Simulation summary

MACE-MPA-0 (machine-learned potential) gives the (11-20) surface of Hf3NbAl2C2 [P3m1] (4.8 Å film) a surface energy γ of 2.13 J m-2.
r2SCAN predicts that In<sub>7</sub>AlP<sub>4</sub>As<sub>4</sub> [#6] has a length of lattice vector a of 7.283 Å, a b-axis length of 4.206 Å, a cell length c of 13.97 Å and a lattice angle β of the conventional cell of 100.0 degrees.
HSE06 gives the (010) surface of TiTaMo4 [Cmmm] (19.1 Å film) a DOS within ~0.2 eV of E<sub>F</sub> of 0.815 states/eV per atom.
HSE06 predicts that a (110) thin film of ScAuAg (thickness ≈ 7 Å) has a DOS within ~0.2 eV of E<sub>F</sub> of 0.550 states/eV per atom.
PBEsol gives neutral Sb on the In site (Sb<sub>In</sub>) (next to 4 Au, 3 In and 3 Sn) in Au<sub>4</sub>In<sub>4</sub>Sn<sub>3</sub>Sb [#1] (36 atoms per supercell) a DOS within ~0.4 eV of E<sub>F</sub> of 0.393 states/eV per atom.
HSE06 predicts that a (110) thin film of CsH<sub>2</sub>N (approximately 10 Å thick, indexed in the ordered unit cell, with Li on the outermost H sites) has a CBM depth below vacuum of 1.06 eV.
HSE06+D3(BJ) predicts that SnS2 [Cmc21] has a calculated band gap of 2.17 eV. Experimentally, SnS2 (berndtite, P-3m1) has a band gap of 2.1 eV.
PBEsol predicts that Hf<sub>6</sub>InSb [#200] has a DOS within ~0.4 eV of E<sub>F</sub> of 1.071 states/eV per atom.
PBEsol gives Cd substituting for Al (site 6 of 7) in InAl7P2As6 [Pm] (1 in 14) a substitution energy of 1.55 eV.
HSE06 predicts that a Pt-for-Ti substitution (Pt<sub>Ti</sub>) in ilmenite-type NiTiO<sub>3</sub> (1/8 substitution) has a calculated widest DOS gap near the Fermi level E<sub>F</sub> of 3.529 eV, a calculated ε(lowest unoccupied) − ε(highest occupied) of 3.529 eV, a total spin magnetic moment of the cell of 16 Bohr magnetons and a maximum local spin moment of 1.720 Bohr magnetons.
MACE-MPA-0 (machine-learned potential) predicts that SrPtAs(11-20) surface [#187] (6.4 Å thin film) has a surface energy γ of 0.90 J m-2.
PBEsol gives MnRh6In5 [Cmmm] a volume of 15.8 Å^3/atom.
r2SCAN gives half-Heusler ZrNiBi a volume of 20.3 Å^3/atom.
r2SCAN gives a Si-for-O substitution (Si<sub>O</sub>) (next to 2 Mo and 2 Ni) in Ni<sub>2</sub>Mo<sub>3</sub>O<sub>8</sub> [#186] (1/16 substitution) (remark: doubtful) a total spin magnetic moment of the cell of 6 Bohr magnetons and a maximum local spin moment of 1.665 Bohr magnetons.
r2SCAN gives TiCo<sub>6</sub>Sn<sub>6</sub>(10-11) surface [#191] (12.0 Å thin film) a total magnetic moment per atom of 0.78 Bohr magnetons per atom.
HSE12s predicts that Te<sub>2</sub>As<sub>2</sub>S [#166] has a calculated lowest direct band-gap energy E<sub>dir</sub> of 1.032 eV.
PET-MAD-S 1.6 (machine-learned potential) predicts that Ba<sub>6</sub>IrPtAu<sub>2</sub> [#146] has a Hill-averaged shear modulus G<sub>H</sub> of 10.07 GPa, a modulus of elasticity (Hill average) of 26.96 GPa, an elastic stiffness coefficient c<sub>11</sub> of 38.12 GPa, an elastic stiffness coefficient c<sub>12</sub> of 21.58 GPa, an elastic stiffness coefficient c<sub>13</sub> of 23.37 GPa and an elastic stiffness coefficient c<sub>33</sub> of 38.80 GPa.
r2SCAN gives the (10-10) surface of CoPtF6 [R-3] (5.8 Å film) a CBM depth below vacuum of 8.00 eV.
PET-OMat-S (machine-learned potential) gives neutral interstitial H (H<sub>i</sub>) in Ba<sub>4</sub>Mg<sub>5</sub>La [#123] (40-atom host supercell, chemical potentials taken from the elemental phases) a formation enthalpy of -0.51 eV.
HSE06 gives rhombohedral KNbO<sub>3</sub> an effective mass of electrons of 0.82 mₑ.
LAK gives a freestanding sheet of SbTeCl (remark: doubtful) a valence band maximum below the vacuum level of 5.56 eV.
HSE06 gives a neutral vacancy on the Zn sublattice (V<sub>Zn</sub>) (6-fold site) in NiZn<sub>2</sub>O<sub>4</sub> [#74] (28-atom host supercell, chemical potentials taken from the elemental phases) (remark: doubtful: it includes the strain energy of another functional's geometry) a formation enthalpy of 6.97 eV.
r2SCAN gives Mn<sub>4</sub>AlC<sub>2</sub>As(11-20) surface [#187] (5.8 Å thin film) a total magnetic moment per atom of 1.39 Bohr magnetons per atom.
HSE06 gives RbNaS(100) surface [#129] (9.3 Å thin film) a surface energy γ of 0.35 J m-2.